## H-terminated Ge(110) except at the reaction site, reaction F* + H* → HF(g) (recombinative desorption) at two top atoms that face each other across a trough (Ge-F and Ge-H), 1.36 nm² surface cell
HSE06-D3(BJ)//r2SCAN+rVV10 results
remark: not checked against measurements
reaction energy including product desorption: 1.99 eV
reaction energy to the adsorbed products, before desorption: 1.80 eV
E$_{des}$ of the gaseous product: 0.19 eV

## reaction Ru(dmbd)(CO)3* → Ru(dmbd)(CO)2* + CO* on Ru(10-15), dmbd: 2,3-dimethylbutadiene
rev-vdW-DF2 results
remark: this method puts whole depositions too far uphill; a bond is so stretched that an adsorbate may be little more than its pieces
reaction energy at infinite separation of the adsorbed species: -1.10 eV